Computed values

DFT (r2SCAN) run on Ca2PtGa7 (space group P-4m2) finished: DOS at E_F with SOC = 0.29 per eV per atom